r2SCAN gives a vacancy–N defect pair (Va(Si)–N(i)) in cubic nickel disilicide (No. 225) (in a hole beside the vacant site) (remark: not checked against measurements; the real crystal may never be dilute in its defects) a formation energy relative to that of off-center N on Si's site of -0.31 eV, a relative formation energy of N (most stable site = 0) under extreme Ni-rich conditions, at which a native defect forms at no energy cost of 0.04 eV, a relative formation energy of N (most stable site = 0) under extreme Si-rich conditions, at which a native defect forms at no energy cost of 1.98 eV and a relative formation energy of N (most stable site = 0) at chemical potentials midway between the two limits of 0.85 eV.